First-principles data

We ran r2SCAN on Cs2AgRhCl6 (Fm-3m) (on the lattice of Cs2KRhCl6) and found that its birefringence n∥ − n⊥ relative to the optic axis is 0.000.

When zinc titanium nitride (ZnTiN2) (No. 122) is calculated with PBEsol, the birefringence n∥ − n⊥ relative to the optic axis is 0.095.

When indium scandium molybdenum oxide (InScMo2O8) (No. 164) is calculated with r2SCAN (remark: doubtful: two programs disagree under PBEsol), the birefringence n∥ − n⊥ relative to the optic axis is -0.113.

We ran PBEsol on Mg3BeSe4 (P-43m) and found that its birefringence n∥ − n⊥ relative to the optic axis is 0.000.

When K2AuH (R-3m) is calculated with PBEsol (remark: doubtful: two programs disagree under PBEsol), the birefringence n∥ − n⊥ relative to the optic axis is -0.213.

When ZnO (F-43m) is calculated with r²SCAN+D3(BJ), the birefringence n∥ − n⊥ relative to the optic axis is 0.000. Measurements on ZnO (zincite, P63mc) find a size of the birefringence of 0.016 (at 589 nm, natural crystal, 99.63% ZnO).

When MgZnC2N4 (R-3m) (1 + 1 superlattice) is calculated with PBEsol, the birefringence n∥ − n⊥ relative to the optic axis is 0.654.

We ran PBEsol on cesium silver bromide (CsAg3Br4) (No. 221) and found that its birefringence n∥ − n⊥ relative to the optic axis is 0.000.

We ran PBEsol on Ge2LaO8Ta (No. 82) and found that its birefringence n∥ − n⊥ relative to the optic axis is -0.072.

When magnesium cadmium beryllium telluride (MgCd2Be2Te5) (No. 119) is calculated with r2SCAN (remark: doubtful: two programs disagree under PBEsol), the birefringence n∥ − n⊥ relative to the optic axis is 0.018.

When silver niobium sulfide (Ag3NbS4) (No. 217) is calculated with AM05, the birefringence n∥ − n⊥ relative to the optic axis is 0.000.

We ran PBEsol on Al2NP (No. 115) (remark: doubtful: two programs disagree under PBEsol) and found that its birefringence n∥ − n⊥ relative to the optic axis is 0.096.

When NaLuSb2O6 (R3) is calculated with r2SCAN (remark: doubtful: two programs disagree under PBEsol), the birefringence n∥ − n⊥ relative to the optic axis is -0.020.

When anatase-type NOTa (-0.75% biaxial strain in the (001) plane) is calculated with PBEsol (remark: doubtful: two programs disagree under PBEsol), the birefringence n∥ − n⊥ relative to the optic axis is -0.102.

When CaO6SiTe (No. 149) is calculated with PBEsol, the birefringence n∥ − n⊥ relative to the optic axis is -0.187.

When KRbAgRhF6 (F-43m) is calculated with LDA, the birefringence n∥ − n⊥ relative to the optic axis is 0.000.

When O7Sb2Sc2Sr (No. 155) is calculated with PBEsol (remark: doubtful: two programs disagree under PBEsol), the birefringence n∥ − n⊥ relative to the optic axis is -0.125.

We ran PBEsol on GeO8Zn6 (No. 225) and found that its birefringence n∥ − n⊥ relative to the optic axis is 0.000.

When lithium barium selenide (Li2BaSe2) (No. 164) is calculated with PBEsol, the birefringence n∥ − n⊥ relative to the optic axis is -0.005.

When Ca3MgSe4 (Pm-3m) is calculated with PBEsol, the birefringence n∥ − n⊥ relative to the optic axis is 0.000.

When cesium thorium bromide (Cs2ThBr6) (No. 164) is calculated with r2SCAN (remark: doubtful: two programs disagree under PBEsol), the birefringence n∥ − n⊥ relative to the optic axis is -0.027.

We ran r2SCAN on BaMgOPo (P63mc) (remark: doubtful: two programs disagree under PBEsol) and found that its birefringence n∥ − n⊥ relative to the optic axis is -0.194.

When ordered AgBr0.2I0.8 (No. 139) is calculated with r2SCAN (remark: doubtful: two programs disagree under PBEsol), the birefringence n∥ − n⊥ relative to the optic axis is 0.002.

We ran r2SCAN on NNbO2Sr (No. 99) (remark: doubtful: two programs disagree under PBEsol) and found that its birefringence n∥ − n⊥ relative to the optic axis is 0.070.

When scandium gold oxide (ScAuO2) (No. 194) is calculated with r2SCAN (remark: doubtful: two programs disagree under PBEsol), the birefringence n∥ − n⊥ relative to the optic axis is -0.265.

When NiAs-type MgTe (+0.5% biaxial strain in the (0001) plane) is calculated with r2SCAN (remark: doubtful: two programs disagree under PBEsol), the birefringence n∥ − n⊥ relative to the optic axis is 0.006.